First-principles data

Ge2Li4MgS7 (Cc) | r²SCAN shifted to the HSE06 gap | refractive index in the long-wavelength limit: 2.08 | ion-clamped dielectric constant: 4.35 | real part of the complex refractive index at 589 nm: 2.16 | static electronic birefringence: 0.020 | birefringence (λ = 589 nm): 0.027 | νd: 21
Dy2ZnS4 (dysprosium zinc sulfide) (Pnma) | r²SCAN shifted to the HSE06 gap | refractive index in the long-wavelength limit: 2.32 | ion-clamped dielectric constant: 5.40 | real part of the complex refractive index at 589 nm: 2.44 | static electronic birefringence: 0.014 | birefringence (λ = 589 nm): 0.019 | νd: 16
CsGaNpBr6 (cesium gallium neptunium bromide) (P312) | r²SCAN+rVV10 shifted to the HSE06 gap | refractive index in the long-wavelength limit: 1.89 | ion-clamped dielectric constant: 3.58 | real part of the complex refractive index at 589 nm: 2.56 | static electronic birefringence: 0.117 | birefringence (λ = 589 nm): 0.994 | direct-transition absorption onset at α = 1 × 10⁴ cm⁻¹: 2.02 eV
CsErHgS3 (cesium erbium mercury sulfide) (Cmcm) | r²SCAN+rVV10 shifted to the HSE06 gap | refractive index in the long-wavelength limit: 2.28 | ion-clamped dielectric constant: 5.19 | real part of the complex refractive index at 589 nm: 2.40 | static electronic birefringence: 0.196 | birefringence (λ = 589 nm): 0.241 | νd: 14